DFT results

* monoclinic HfO2, Se-on-O substitution, 4e Wyckoff site with mixed coordination by hafnium (3) and oxygen (1), ⟨d⟩ = 2.19 Å over all neighbours: DD-RSH-CAM r_min(Se–Hf), charge state q = 0 2.45 Å, displacement of Se from the lattice site in charge state 0 0.84 Å, r_min(Se–Hf), charge state q = -2 2.43 Å, displacement of Se from the lattice site in charge state -2 1.21 Å